Cu10Sn3 in P63/m was studied in DFT-r2SCAN, where its formation energy equals 0.0 eV per atom.
Interstitial H in wurtzite MgSe in P63mc (in the growth that favours it most) was studied in r2SCAN+rVV10 with HSE06 band edges, where its defect formation energy ΔHD,q (q = +1, EF = EV) equals 0.04 eV, its defect formation energy ΔHD,q (q = 0, EF = EV) equals 2.74 eV and its defect formation energy ΔHD,q (q = -1, EF = EV) equals 4.23 eV.
Within r2SCAN+rVV10 with HSE06 band edges, Sb on Al's site in InAl2Sb3 in Cc (site 4a at 0.0 0.42 1.0, in the growth that favours it most) is found to have an energy of defect formation with the Fermi level at the gap centre of 1.69 eV.
Na2IrO6H6 (010) in P-1, triclinic (H termination above O, from the bulk band edges) was studied in DFT-HSE06, where its ionization potential equals 4.7 eV.
Ir2CaP2 (0001) in P3221, trigonal (half a plane of CaIr termination above P, from the bulk band edges) was studied in DFT-HSE06, where its electron affinity (EA) equals 3.9 eV.
Within DFT-r2SCAN, the (100) surface of NdYbS3 in Cmcm (ending in NdYbS3 over NdYbS3) (remark: 4f moments left out) is found to have a μ_loc (topmost Yb atoms) of 0.59 μB.
AuLaGe (10-12) in P63mc, hexagonal (Ge termination above Au and 2 La) was studied in DFT-r2SCAN, where its work function equals 3.7 eV.
Zn_Cu in copper zinc silicon sulfide (Cu2ZnSiS4) in Pmn21, orthorhombic (in the growth that favours it most) was studied in r2SCAN with HSE06 band edges, where its defect formation energy ΔHD,q (q = +1, EF = EV) equals -0.43 eV and its defect formation energy ΔHD,q (q = -1, EF = EV) equals 4.44 eV.
Within r2SCAN with HSE06 band edges, Zr_Y in scheelite-type yttrium orthovanadate (remark: further charges may be stable) is found to have an E_ZPL (hole capture, initial charge 0) of 3.37 eV, a relaxation energy for hole capture in charge state 0 of 0.82 eV, a mean phonon energy ħω for hole capture at q = 0 of 82 meV, a lower-bound estimate of the Huang–Rhys parameter S for hole trapping in charge state 0 of 10.0, a classical barrier height Eb for nonradiative h⁺ capture at q = 0 of 1.99 eV and an emission peak energy for radiative hole capture in charge state 0 of 2.55 eV.
Within r2SCAN with HSE06 band edges, v_Na in Nd4Na5Si4O16F in I-4, tetragonal (site 2a at 0 0 0) (remark: further charges may be stable) is found to have an unpaired electron count at charge 0 of 1 and an unpaired electron count at charge -1 of 0.00.
Al and Ir on each other's sites in IrAl3 in P63/mmc (charge: 0) was studied in DFT-r2SCAN, where its close anti-site pair energy equals 1.75 eV.
Within r2SCAN+rVV10, CeRbTe2 (10-14) in R-3m, rhombohedral (Te termination above RbCe) is found to have a mean in-plane tensile surface stress of 0.3 N/m.
FeSr2BaO5 (013) in Immm, orthorhombic (FeO termination above O) was studied in DFT-r2SCAN, where its work function equals 4.0 eV.
Within DFT-r2SCAN, pyrochlore gadolinium titanate is found to have a net magnetization of 0.0 μB per atom.
Within DFT-r2SCAN, the dilute limit of Si doping in beta-tungsten monoboride in Cmcm, orthorhombic (remark: it replaces B; with a chemical potential of -0.66 eV for the replaced atom) is found to have a solution energy E_sol (elemental solute reference) of 1.62 eV.
Within DFT-r2SCAN, neutral v_Mo in MoEuO4F in P21/c, monoclinic (Mo-rich) is found to have an unrelaxed defect formation energy of 18.07 eV and a ΔM_tot of 6 μB.